DFT results

Q: What does HSE06 give for a Si atom (bonded to 1 H at 1.48 Å, 2 Si at 2.33 Å and 1 Ge at 2.38 Å; bonded to the added H; 1.6 Å into the Si0.75Ge0.25 from the Si0.75Ge0.25/SiO2 interface at the channel's upper face) at a Si vacancy with added 3 H (charge +1; 2.9 Å into the Si0.75Ge0.25 from the Si0.75Ge0.25/SiO2 interface at the channel's upper face) in a stack of HfO$_{2}$/SiO$_{2}$ gate stack on Si$_{0.75}$Ge$_{0.25}$(001) biaxially strained to Si (remark: one small model of the interface; the alloy is an ordered stand-in)?
A: The IAO atomic charge of silicon in the electronic ground state is 0.05 e.